- zinc blende Si0.5Ge0.5, Cr interstitial defect, an ordered alloy, charge +1, spin 5/2, about Td symmetry, nucleus: Cr with 4 Si at 2.51 Å and 6 Ge at 2.81 to 2.82 Å, part of the defect and with the most spin: HSE06 (remark: transition-metal guests' couplings missed their lab check; the orbital term is left out, and may be large) ⁵³Cr isotropic HFCC a_iso 18.7 MHz, anisotropic hyperfine constant b of ⁵³Cr (A∥ = a + 2b) 0.00 MHz
- GaP, Cr substitutional on Ga, charge -2, spin 5/2, about Td symmetry, nucleus: Cr with 4 P at 2.40 Å, part of the defect and with the most spin: HSE06 (remark: transition-metal guests' couplings missed their lab check; the orbital term is left out, and may be large) ⁵³Cr isotropic HFCC a_iso 15.0 MHz, anisotropic hyperfine constant b of ⁵³Cr (A∥ = a + 2b) 0.00 MHz
- rutile GeO2, Cr substitutional on Ge, charge -1, spin 3/2, about D2h symmetry, nucleus: Cr with 6 O at 1.94 to 1.97 Å, part of the defect and with the most spin: HSE06 (remark: transition-metal guests' couplings missed their lab check; the orbital term is left out, and may be large) ⁵³Cr isotropic HFCC a_iso 30.2 MHz, anisotropic hyperfine constant b of ⁵³Cr (A∥ = a + 2b) 0.98 MHz
- diamond cubic Si in Fd-3m, Au on Si's site next to interstitial Cr, charge -1, spin 2, about Cs symmetry, nucleus: Cr with 9 Si at 2.48 to 2.80 Å and 1 Au at 2.59 Å, part of the defect and with the most spin: r²SCAN on HSE06 geometries (remark: transition-metal guests' couplings missed their lab check; sensitive to the k-mesh; rough, as it's sensitive to the k-mesh; the orbital term is left out, and may be large; in a test radical the isotropic part was over 25% off the all-electron value) ⁵³Cr isotropic HFCC a_iso -3.58 MHz, anisotropic hyperfine constant b of ⁵³Cr (A∥ = a + 2b) -0.94 MHz